DFT results

We ran PW6B95-D3(BJ)//ωB97X-D3(BJ) on the reactant complex of the gas-phase insertion WOF4 + SiHCl → WO(SiHClF)F3 (singlet) (remark: not checked against measurements) and found that its H − H(separated reactants) at 298 K is -69.1 kJ mol⁻¹.
When the reactant complex of the gas-phase abstraction Ir(acac)3 + H → Ir(CH3C(O)CHC(CH2)O)(acac)2 + H2 (doublet; acac: acetylacetonate) is calculated with PW6B95-D3(BJ)//ωB97X-D3(BJ) (remark: not checked against measurements), the H − H(separated reactants) at 298 K is -2.3 kJ mol⁻¹.
When the entrance-channel complex of the gas-phase SnClF + HF → SnF2 + HCl protolysis (singlet) is calculated with ωB97M-V//ωB97X-D3(BJ) (remark: not checked against measurements), the H − H(separated reactants) at 298 K is -36.6 kJ mol⁻¹.
When the reactant complex of the gas-phase abstraction Co(tmeda)Cl2 + NH2 → Co(CH3N(CH2)CH2CH2N(CH3)CH3)Cl2 + NH3 (triplet; tmeda: tetramethylethylenediamine) is calculated with PBE0-D3(BJ)//ωB97X-D3(BJ) (remark: not checked against measurements; spin-contaminated), the H − H(separated reactants) at 298 K is -75.9 kJ mol⁻¹.
We ran r2SCAN-D4//ωB97X-D3(BJ) on an intermediate of the gas-phase ligand exchange Cu(P(CH3)3)Cp + AlCl3 → Cu(P(CH3)3)Cl + AlCpCl2 (singlet, with both the old and the new bonds) (remark: not checked against measurements) and found that its H − H(separated reactants) at 298 K is -131.8 kJ mol⁻¹.
When the reactant complex of the gas-phase oxidative addition MoHCp(CO)2 + SiH2Cl2 → MoH(SiH2Cl)CpCl(CO)2 (singlet) is calculated with PW6B95-D3(BJ)//ωB97X-D3(BJ) (remark: not checked against measurements), the H − H(separated reactants) at 298 K is -165.5 kJ mol⁻¹.
We ran ωB97M-V//ωB97X-D3(BJ) on the reactant complex of the gas-phase reaction MoCp2 + B(OH)(OSiH3)2 → MoH(OB(OSiH3)2)Cp2 (triplet; second reactant: a molecular model of boron's hydroxyl; surface modeled: silica) (remark: not checked against measurements) and found that its H − H(separated reactants) at 298 K is -28.5 kJ mol⁻¹.
When the reactant complex of the gas-phase oxidative addition Ru(CH3)Cp(CO) + CH3CH2I → Ru(C2H5)(CH3)CpI(CO) (singlet) is calculated with r2SCAN-D4//ωB97X-D3(BJ) (remark: not checked against measurements), the H − H(separated reactants) at 298 K is -91.5 kJ mol⁻¹.
We ran PW6B95-D3(BJ)//ωB97X-D3(BJ) on the entrance-channel complex for gas-phase formation of Ta(SiHClCH3)(CH3)2Cl2 from Ta(CH3)3Cl2 and SiHCl by insertion (singlet) (remark: not checked against measurements) and found that its H − H(separated reactants) at 298 K is -85.4 kJ mol⁻¹.
We ran r2SCAN-D4//ωB97X-D3(BJ) on the product complex of the gas-phase protolysis Rh(EtCp)(chd) + PH3 → Rh(PH2)(chd) + EtCpH (singlet; EtCpH: 1-ethylcyclopentadiene, chd: 1,3-cyclohexadiene) (remark: not checked against measurements) and found that its H − H(separated reactants) at 298 K is 25.7 kJ mol⁻¹.
When the reactant complex of the gas-phase abstraction W((CH3)3CN)2(N(CH3)2)2 + OH → W(CH3C(CH2)(CH3)N)((CH3)3CN)(N(CH3)2)2 + H2O (doublet) is calculated with PW6B95-D3(BJ)//ωB97X-D3(BJ) (remark: not checked against measurements), the H − H(separated reactants) at 298 K is -165.1 kJ mol⁻¹.
We ran PBE0-D3(BJ)//ωB97X-D3(BJ) on the entrance-channel complex of the gas-phase Pt(CH3O)F5 + CH3OH → Pt(CH3O)2F4 + HF protolysis (triplet) (remark: not checked against measurements; a species has a lower, rearranged form; strong spin-orbit coupling is left out) and found that its H − H(separated reactants) at 298 K is -104.7 kJ mol⁻¹.